First-principles data

With PET-OMat-S (machine-learned potential), we obtain for Mn4SSeTe2 (R3m) a compression modulus of 35 GPa.
Calculations on CoPdCu2In (P3m1, #156) (using the CoPdAu2In cell parameters) with DFT-r2SCAN yield a net spin moment of 0.43 μB per atom.
Calculations on Sr4N2HI (R-3m, #166) (using the Ba4N2HI cell parameters) with DFT-HSE06 yield a calculated minimum direct band gap of 2.571 eV.
With DFT-r2SCAN, we obtain for Cd5ZnSeS3Te2 (Cm, #8) ((010)-plane biaxial strain: -3%, cell clamped out of plane) a total energy per atom referenced to zero strain of 19.46 meV per atom and a mean in-plane normal stress in the tension-positive convention of -3.928 GPa.